Computed values

crystal & space group & case & measured & method & remark & electron effective mass [m0] \\
\hline
ScIn$_{2}$BN$_{4}$ & P3m1, #156 & - & - & r2SCAN meta-GGA & - & 0.21 \\
mercuric sulfate (HgSO$_{4}$) & Pmn2$_{1}$, #31 & - & - & DFT (PBE) & - & 0.37 \\
AlGaO$_{3}$ & R-3, #148 & - & - & DFT (PBE) & - & 0.31 \\
SnGeO4 & P2/c & +1% biaxial strain in the (001) plane & - & WC & - & 0.16 \\
4H-SiC & P63mc & -1.5% biaxial strain in the (10-10) plane & unstrained SiC (4H, P63mc): electron mass = 0.36 m_e (300 K) & GLLB-SC & - & 0.37 \\
rutile-type calcium bromide & P4$_{2}$/mnm, #136 & at 2 GPa & - & GLLB-SC & - & 0.49 \\
Sn$_{2}$AlTaO$_{6}$ & P4/mmm, #123 & - & - & DFT (PBE) & doubtful & 0.42 \\
ordered SrZr$_{0.5}$Hf$_{0.5}$O$_{3}$ & Amm2, #38 & - & - & DFT (PBEsol) & - & 0.66 \\